When the In(OH)$_2$(H$_2$O)-OIn(OH)$_2$(H$_2$O) + HF$_2$⁻ + NH$_4$⁺ reaction (aqueous, In-O cleavage, In$_2$O$_3$ cluster model) (3 further explicit waters, etchant at 1 mol/L, its parts already together, an alternative to the lowest path found, a path on which the metal first binds the new group) is calculated with ωB97M-V/SMD//B3LYP-D4 (remark: this method missed its lab check; the metal has fewer neighbors than in many solids, so may react far more easily than its film; the metal may hold too few waters; ωB97M-V's barriers on metals are below measured ones; forms with a further bridge, which can be much lower, were left out), the Gibbs free energy barrier at 25 °C (largest rise from the reactants or any preceding minimum) is 52.8 kJ mol⁻¹.

We ran r²SCAN-D4/SMD//B3LYP-D4 on the aqueous cleavage of the Si-O bond of Si(OH)F2-OSiH3 (a cluster model of SiO2) by OH⁻ (3 further explicit waters, etchant at 1 mol/L, an alternative to the lowest path found, associative path) (remark: this method missed its lab check) and found that its Gibbs free energy barrier at 25 °C (largest rise from the reactants or any preceding minimum) is 50.7 kJ mol⁻¹.

We ran LC-ωPBE-D3(BJ)/SMD//B3LYP-D4 on the aqueous cleavage of the Si-Ge bond of Si(GeH3)(OH)2-GeH3 (a cluster model of SiGe) by H2F3⁻ (3 further explicit waters, etchant at 1 mol/L, associative path) (remark: this method missed its lab check; ωB97M-V's barriers for Ge and SiGe are far above those from measured etch rates) and found that its Gibbs free energy barrier at 25 °C (largest rise from the reactants or any preceding minimum) is 58.7 kJ mol⁻¹ and its log10 k (Eyring, per bond, k in s⁻¹, 25 °C, 1 M etchant) is 2.5.

We ran LC-ωPBE-D3(BJ)/SMD//B3LYP-D4 on the aqueous cleavage of the Zn-O bond of Zn(OH)(H2O)2-OIn(OH)2(H2O) (a cluster model of an oxide of In, Ga, Zn or Sn, such as IGZO or ITO) by H3PO4 (3 further explicit waters, etchant at 1 mol/L, a path on which the metal first binds the new group) (remark: this method missed its lab check; the metal has fewer neighbors than in many solids, so may react far more easily than its film; the metal may hold too few waters; ωB97M-V's barriers on metals are below measured ones; forms with a further bridge, which can be much lower, were left out) and found that its Gibbs free energy barrier at 25 °C (largest rise from the reactants or any preceding minimum) is 27.7 kJ mol⁻¹ and its log10 k (Eyring, per bond, k in s⁻¹, 25 °C, 1 M etchant) is 7.9.

When aqueous-phase Si–O bond scission in the SiO$_2$ model cluster SiF$_3$-OSiH$_3$ by H2O with the assistance of F⁻ (3 further explicit waters, etchant at 1 mol/L, associative path) is calculated with LC-ωPBE-D3(BJ)/SMD//B3LYP-D4 (remark: this method missed its lab check), the Gibbs free energy barrier at 25 °C (largest rise from the reactants or any preceding minimum) is 57.6 kJ mol⁻¹ and the log10 k (Eyring, per bond, k in s⁻¹, 25 °C, 1 M etchant) is 2.7.

When the cleavage of the Si–N bond of the silicon nitride cluster model Si(NH$_2$)$_2$F-NHSiH$_3$ by H$_3$PO$_4$ in aqueous solution (1 further explicit water, etchant at 1 mol/L, associative path) is calculated with ωB97M-V/SMD//B3LYP-D4 (remark: this method missed its lab check; probably overstates the barrier, as another protonated group would leave first; ωB97M-V's Si-N barriers are far below those from measured etch rates), the Gibbs free energy barrier at 25 °C (largest rise from the reactants or any preceding minimum) is 28.2 kJ mol⁻¹ and the log10 k (Eyring, per bond, k in s⁻¹, 25 °C, 1 M etchant) is 7.9.

We ran LC-ωPBE-D3(BJ)/SMD//B3LYP-D4 on the aqueous cleavage of the Si-H bond of Si(OSiH3)(SiH3)(OH)-H (a cluster model of silicon with oxygen) by water (3 further explicit waters, in pure water, an alternative to the lowest path found, associative path) (remark: this method missed its lab check) and found that its Gibbs free energy barrier at 25 °C (largest rise from the reactants or any preceding minimum) is 96.6 kJ mol⁻¹.

When the aqueous cleavage of the In-O bond of In(OH)2(H2O)-OSn(OH)3 (a cluster model of an oxide of In, Ga, Zn or Sn, such as IGZO or ITO) by F⁻ (3 further explicit waters, etchant at 1 mol/L, a path on which the metal first binds the new group) is calculated with r²SCAN-D4/SMD//B3LYP-D4 (remark: this method missed its lab check; the metal has fewer neighbors than in many solids, so may react far more easily than its film; the metal may hold too few waters; ωB97M-V's barriers on metals are below measured ones; forms with a further bridge, which can be much lower, were left out), the Gibbs free energy barrier at 25 °C (largest rise from the reactants or any preceding minimum) is 33.9 kJ mol⁻¹ and the log10 k (Eyring, per bond, k in s⁻¹, 25 °C, 1 M etchant) is 6.9.

We ran ωB97M-V/SMD//B3LYP-D4 on the aqueous cleavage of the B-N bond of B(OH)2-NHBH2 (a cluster model of boron nitride) by acid hydrolysis with H3O⁺ (3 further explicit waters, etchant at 1 mol/L, an alternative to the lowest path found, associative path) (remark: this method missed its lab check; probably too high, as the hydronium must stay beside the bond) and found that its Gibbs free energy barrier at 25 °C (largest rise from the reactants or any preceding minimum) is 109.0 kJ mol⁻¹.

We ran LC-ωPBE-D3(BJ)/SMD//B3LYP-D4 on the aqueous oxidation of the Si-Si bond of SiH2F-SiH3 (a cluster model of silicon) by HO2⁻ (3 further explicit waters, etchant at 1 mol/L, multistep oxidation) (remark: this method missed its lab check) and found that its Gibbs free energy barrier at 25 °C (largest rise from the reactants or any preceding minimum) is 52.2 kJ mol⁻¹ and its log10 k (Eyring, per bond, k in s⁻¹, 25 °C, 1 M etchant) is 3.6.

We ran LC-ωPBE-D3(BJ)/SMD//B3LYP-D4 on aqueous Si-O bond rupture in the Si(OSiH$_3$)$_2$(NH$_2$)-OSiH$_3$ cluster model of Si oxynitride with OH⁻ as the etching species (3 further explicit waters, etchant at 1 mol/L, associative path) (remark: this method missed its lab check) and found that its Gibbs free energy barrier at 25 °C (largest rise from the reactants or any preceding minimum) is 53.9 kJ mol⁻¹ and its log10 k (Eyring, per bond, k in s⁻¹, 25 °C, 1 M etchant) is 3.4.

We ran ωB97M-V/C-PCM//B3LYP-D4 on HF-induced cleavage of the Si–H bond in a Si(OSiH$_3$)$_3$-H cluster representing native silicon oxide in water (3 further explicit waters, etchant at 1 mol/L, associative path) (remark: this method missed its lab check) and found that its Gibbs free energy barrier at 25 °C (largest rise from the reactants or any preceding minimum) is 91.8 kJ mol⁻¹ and its log10 k (Eyring, per bond, k in s⁻¹, 25 °C, 1 M etchant) is -3.3.

When the Si-C bond-breaking step in wet etching of low-k SiCOH (modeled by the Si(CH$_3$)$_2$(OH)-CH$_3$ cluster) by aqueous HF$_2$⁻ (3 further explicit waters, etchant at 1 mol/L, direct path with no adduct) is calculated with LC-ωPBE-D3(BJ)/SMD//B3LYP-D4 (remark: this method missed its lab check; B3LYP-D4 and ωB97M-V disagree, so the saddle may be misplaced), the Gibbs free energy barrier at 25 °C (largest rise from the reactants or any preceding minimum) is 172.5 kJ mol⁻¹ and the log10 k (Eyring, per bond, k in s⁻¹, 25 °C, 1 M etchant) is -17.4.

We ran ωB97M-V/SMD//B3LYP-D4 on the cleavage of the Si–N bond of the silicon nitride cluster model Si(NH$_2$)$_2$F-NHSiH$_3$ by HF in aqueous solution (1 further explicit water, etchant at 1 mol/L, an alternative to the lowest path found, associative path) (remark: this method missed its lab check; ωB97M-V's Si-N barriers are far below those from measured etch rates) and found that its Gibbs free energy barrier at 25 °C (largest rise from the reactants or any preceding minimum) is 98.2 kJ mol⁻¹.

When hydrolysis of the Ge–O bond in the GeO$_2$ cluster model Ge(OGeH$_3$)(OH)$_2$-OGeH$_3$ by H2O in aqueous solution (3 further explicit waters, in pure water, associative path) is calculated with ωB97M-V/SMD//B3LYP-D4 (remark: this method missed its lab check), the Gibbs free energy barrier at 25 °C (largest rise from the reactants or any preceding minimum) is 66.2 kJ mol⁻¹ and the log10(k$_{Eyring}$/s⁻¹) per bond at 25 °C in pure water is 1.2.

We ran DLPNO-CCSD(T)/CBS//B3LYP-D4 plus ωB97M-V/SMD solvation on hydrolysis of the Ge–Si bond in the SiGe cluster model GeH(OH)$_2$-SiH$_3$ by H2O in aqueous solution (3 further explicit waters, in pure water, direct path with no adduct) (remark: this method missed its lab check; ωB97M-V's barriers for Ge and SiGe are far above those from measured etch rates) and found that its Gibbs free energy barrier at 25 °C (largest rise from the reactants or any preceding minimum) is 180.3 kJ mol⁻¹ and its log10(k$_{Eyring}$/s⁻¹) per bond at 25 °C in pure water is -18.8.